Q: What does r²SCAN give for CsNpWO6 (Imma)?
A: The c-axis hole mass m_h,c is 1.3 m_0, the m*_h,b is 2.5 m_0 and the m_h* (∥ a) is 3.9 m_0.

Q: What does r²SCAN + spin-orbit coupling give for Ag3Mg2P5O16 (P2/c)?
A: The electronic band gap at the r2SCAN+SOC level is 3.05 eV.